compound & case & functional & remark & shortest intermolecular copper–oxygen contact distance [Å] \\
\hline
solid Cu4(C3F5O2)4 (C3F5O2 has SMILES O=C([O-])C(F)(F)C(F)(F)F) & type: molecular crystal, space group: P-1, Z (primitive): 2, model: ordered (actual crystal disordered) & rev-vdW-DF2 & the crystal's bond lengths may be wrong, to judge by measurements & 2.53 \\